We ran MACE-MPA-0 (machine-learned potential) on As2O2Te (I4/mmm) and found that its enthalpy of formation is -0.49 eV atom⁻¹.

When Ni₂LaBaAs₂ (P-3m1) is calculated with LDA, the enthalpy of formation is -0.93 eV atom⁻¹.

We ran HSE06 on GaAl5N4P2 (P3m1) (remark: doubtful: it includes the strain energy of another functional's geometry) and found that its enthalpy of formation is -0.89 eV atom⁻¹.

When SnMgPb₂Se₄ (P2/m) is calculated with PBEsol, the enthalpy of formation is -0.66 eV atom⁻¹.

When Sn6SeTe5 (C2/m) is calculated with PET-OMAD-S (machine-learned potential), the enthalpy of formation is -0.32 eV atom⁻¹.

When Ti3NbCN3 (R3m) is calculated with HSE06 (remark: doubtful: it includes the strain energy of another functional's geometry), the enthalpy of formation is -1.51 eV atom⁻¹.

We ran PET-OMat-S (machine-learned potential) on Mn2CoSn (F-43m) and found that its enthalpy of formation is 0.03 eV atom⁻¹.

We ran AM05 on LiC₂Se₂ (C2/m) (remark: doubtful: it includes the strain energy of another functional's geometry) and found that its enthalpy of formation is 0.12 eV atom⁻¹.

Measurements on InAu (phase not stated) find a formation enthalpy of -10.8 kcal/mol (298.15 K). We ran PBEsol+D3(BJ) on InAu (P-1) and found that its enthalpy of formation is -0.17 eV atom⁻¹.

We ran PET-OMAD-S (machine-learned potential) on ordered Cs₀.₅Na₀.₅H₂N (Pm) and found that its enthalpy of formation is -0.37 eV atom⁻¹.

When RuRh2Pd (P4/mmm) is calculated with PBEsol, the enthalpy of formation is 0.02 eV atom⁻¹.

We ran r2SCAN+D3(BJ) on Ti2CCl2 (P-3m1) and found that its enthalpy of formation is -1.67 eV atom⁻¹.

We ran rSCAN on SnLaAl (P4/nmm) (remark: doubtful: it includes the strain energy of another functional's geometry) and found that its enthalpy of formation is -0.49 eV atom⁻¹.

When RhPt₃ (Pm-3m) is calculated with HSE06, the enthalpy of formation is -0.01 eV atom⁻¹.

When YBa₂AsO₆ (Fm-3m) is calculated with SOGGA, the enthalpy of formation is -2.71 eV atom⁻¹.

When Pt₃Ca₂Si (R-3m) is calculated with HSE06, the enthalpy of formation is -1.08 eV atom⁻¹.